Calculated properties

Formula, Symmetry, Functional, Result
orthorhombic Sc4ZnGa3, Pmm2, r²SCAN, PDOS(EF) of scandium 3d orbitals per eV per atom of Sc 0.99; PDOS(EF) of zinc 3d orbitals per eV per atom of Zn 0.018; PDOS(EF) of gallium 4s orbitals per eV per atom of Ga 0.012; PDOS(EF) of gallium 4p orbitals per eV per atom of Ga 0.26
tetragonal Ca2Ni4GaSi3, P-4m2, r²SCAN, PDOS(EF) of calcium 3d orbitals per eV per atom of Ca 0.43; PDOS(EF) of nickel 3d orbitals per eV per atom of Ni 0.59; PDOS(EF) of gallium 4s orbitals per eV per atom of Ga 0.044; PDOS(EF) of gallium 4p orbitals per eV per atom of Ga 0.47; PDOS(EF) of silicon 3p orbitals per eV per atom of Si 0.48
orthorhombic Mn2Ni3Ir3, Pmmm, r²SCAN, PDOS(EF) of manganese 3d orbitals per eV per atom of Mn 0.46; PDOS(EF) of nickel 3d orbitals per eV per atom of Ni 0.77; PDOS(EF) of iridium 5d orbitals per eV per atom of Ir 1.04
tetragonal SrAu2InAl, I-4m2, r²SCAN, PDOS(EF) of strontium 4d orbitals per eV per atom of Sr 0.56; PDOS(EF) of gold 5d orbitals per eV per atom of Au 0.12; PDOS(EF) of indium 5s orbitals per eV per atom of In 0.056; PDOS(EF) of indium 5p orbitals per eV per atom of In 0.60; PDOS(EF) of aluminum 3p orbitals per eV per atom of Al 0.61
orthorhombic Ca2SnN, Cmcm, r²SCAN, PDOS(EF) of calcium 3d orbitals per eV per atom of Ca 0.051; PDOS(EF) of tin 5s orbitals per eV per atom of Sn 0.045; PDOS(EF) of tin 5p orbitals per eV per atom of Sn 0.37; PDOS(EF) of nitrogen 2p orbitals per eV per atom of N 0.089
monoclinic Ca3PdZn, P21/m, r²SCAN, PDOS(EF) of calcium 3d orbitals per eV per atom of Ca 0.52; PDOS(EF) of palladium 4d orbitals per eV per atom of Pd 0.072; PDOS(EF) of zinc 3d orbitals per eV per atom of Zn 0.008
orthorhombic Ba3Al2Ge3, Cmcm, r²SCAN, PDOS(EF) of barium 5d orbitals per eV per atom of Ba 0.20; PDOS(EF) of aluminum 3p orbitals per eV per atom of Al 0.059; PDOS(EF) of germanium 4s orbitals per eV per atom of Ge 0.012; PDOS(EF) of germanium 4p orbitals per eV per atom of Ge 0.17
monoclinic Ag5AuTe4, C2/m, r2SCAN+rVV10, PDOS(EF) of silver 4d orbitals per eV per atom of Ag 0.095; PDOS(EF) of gold 5d orbitals per eV per atom of Au 0.045; PDOS(EF) of tellurium 5s orbitals per eV per atom of Te 0.016; PDOS(EF) of tellurium 5p orbitals per eV per atom of Te 0.57
CrFe14Ga, Cmmm, r²SCAN, PDOS(EF) of chromium 3d orbitals per eV per atom of Cr 0.69; PDOS(EF) of iron 3d orbitals per eV per atom of Fe 0.49; PDOS(EF) of gallium 4s orbitals per eV per atom of Ga 0.027; PDOS(EF) of gallium 4p orbitals per eV per atom of Ga 0.23
tetragonal CeYBiO2, I4mm, r²SCAN, PDOS(EF) of cerium 5d orbitals per eV per atom of Ce 0.082; PDOS(EF) of cerium 4f orbitals per eV per atom of Ce 1.62; PDOS(EF) of yttrium 4d orbitals per eV per atom of Y 0.11; PDOS(EF) of bismuth 6s orbitals per eV per atom of Bi 0.023; PDOS(EF) of bismuth 6p orbitals per eV per atom of Bi 0.54; PDOS(EF) of oxygen 2p orbitals per eV per atom of O 0.028
hexagonal MgAgGa, P-62m, r²SCAN, PDOS(EF) of silver 4d orbitals per eV per atom of Ag 0.041; PDOS(EF) of gallium 4s orbitals per eV per atom of Ga 0.067; PDOS(EF) of gallium 4p orbitals per eV per atom of Ga 0.45
trigonal Ti2Ta4W3, P-3m1, r²SCAN, PDOS(EF) of titanium 3d orbitals per eV per atom of Ti 1.09; PDOS(EF) of tantalum 5d orbitals per eV per atom of Ta 0.72; PDOS(EF) of tungsten 5d orbitals per eV per atom of W 0.50